DFT results

C₈H₇BrN₄ in #29; r2SCAN+rVV10; Br 4p orbital occupancy per atom: 5.0; occupied Br 4p band centre relative to the VBM: -2.08 eV
KGdCoO3 in Cmcm; r2SCAN+U; m_e* (DOS): 1.8 m₀; N_C (300 K): 6.1e+19 cm⁻³; energy offset of the next same-spin conduction band: 1.00 eV; energy of the opposite-spin conduction band minimum above the CBM: 1.17 eV; hole effective mass m_h*: 2.0 m₀; m_dh*: 2.8 m₀
BrF₂RbSn in #11; r2SCAN + spin-orbit coupling; magnitude of the valence-band spin splitting: 0.00 meV; valence-band spin-splitting coefficient α: 0.00 eV Å; CB spin splitting: 0.00 meV; linear spin-splitting coefficient of the conduction band: 0.00 eV Å
NbMnPt6 in P4/mmm; r2SCAN; N(E_F) including spin-orbit coupling: 0.48 per eV per atom; cohesion energy calculated with SO coupling: 5.69 eV/atom
NiRuY₂ in #225; r2SCAN; Y 4d orbital occupancy per atom: 2.1; yttrium 4d band centre (filled states only, Fermi level at zero): -2.08 eV; Ni 3d orbital occupancy per atom: 8.8; nickel 3d band centre (filled states only, Fermi level at zero): -1.96 eV; Ru 4d orbital occupancy per atom: 7.6; ruthenium 4d band centre (filled states only, Fermi level at zero): -1.75 eV
TlAgICl in P3m1; r2SCAN+rVV10; electron effective mass in the ab plane: 0.26 m₀; m_e* along c: 1.0 m₀
CrRuTi₂ in #123; r2SCAN; ω_p: 4.93 eV; v_F,rms: 3.79 ×10⁵ m/s; ρ_0λ product: 8.87 ×10⁻¹⁶ Ω m²; minimum plasma energy ħω_p: 4.75 eV; maximum plasma energy ħω_p: 5.26 eV; ρ_0λ along the best axis: 7.40 ×10⁻¹⁶ Ω m²
AgAu₃Sc₄ in #166; r2SCAN; N(E_F) including spin-orbit coupling: 0.61 per eV per atom